DFT results

formula & space group & theory & CBM effective mass [m0] \\
\hline
rhombohedral Ir1 K2 O7 Sm2 & R-3c & r²SCAN & 4.80 \\
Li5AmO5 & C2/m & r²SCAN & 5.30 \\
monoclinic Ag1 Cu1 O4 P1 & P21/c & r²SCAN & 29.00 \\
gamma-Sb2O3 & - & r²SCAN & 0.69 \\
SrPtGeO5 & C2/c & r²SCAN & 0.87 \\
CdP2 & I4122 & r²SCAN & 0.32 \\
hexagonal Br1 O12 P3 Sr5 & P63/m & r²SCAN & 0.46 \\
cubic Al1 Ga7 Sb8 & F-43m & r²SCAN+rVV10 & 0.05 \\
trigonal As2 Ba1 Ca1 Li2 & P-3m1 & r²SCAN & 0.49 \\
monoclinic Co3 Fe1 O16 P4 & Pm & r²SCAN+U & 22.00 \\
Ag2ZnF6 & P21/c & r²SCAN & 13.00 \\
monoclinic H1 O7 P2 Tl1 & P21/c & r²SCAN & 0.57 \\
monoclinic Sc1 Se6 Tl3 U2 & C2/m & r²SCAN+rVV10 & 1.20 \\
monoclinic MgBr2·4H2O & P21/c & r²SCAN+rVV10 & 0.39 \\
Ag3Fe(CN)6 & P-31m & r²SCAN & 2.80 \\
trigonal Bi1 O6 Os1 Rb1 & P312 & r²SCAN & 2.90 \\
triclinic C12H18O5 & P-1 & r²SCAN+rVV10 & 8.70 \\
hexagonal As1 K1 Zn1 & P63/mmc & r²SCAN+rVV10 & 0.10 \\
monoclinic Ni1 S4 V2 & C2/m & HSE06 & 2.20 \\
monoclinic C9H10N2 & P21 & r²SCAN+rVV10 & 1.50 \\
monoclinic Cr1 O6 Sr2 W1 & P21/c & r²SCAN+U & 0.70 \\
triclinic B2 Ba1 Mo1 O6 & P-1 & r²SCAN+U & 3.10 \\
LaMg3Bi3 & R-3 & r²SCAN+rVV10 & 0.58 \\
monoclinic Hg2 Ir1 K2 O6 & C2/m & r²SCAN & 13.00 \\
trigonal F6 Pt1 Rb1 Tl1 & P312 & r²SCAN & 4.70 \\
monoclinic Li1 S4 Tl2 U1 & P2/m & r²SCAN & 7.90 \\
tetragonal Ca1 H4 K2 & I4/mmm & r²SCAN & 0.99 \\
rhombohedral Br1 Cs2 H1 & R3m & r²SCAN+rVV10 & 0.50 \\
orthorhombic As2 K3 Nb1 O9 & Pnma & r²SCAN & 2.20 \\
orthorhombic Br1 Cl1 I2 Ti2 & Pmn21 & r²SCAN+U+rVV10 & 10.00 \\
rhombohedral Br8 Cd1 In3 K3 & R-3m & r²SCAN+rVV10 & 1.00 \\
K2TaBr6 & P21/c & r²SCAN+rVV10 & 3.50 \\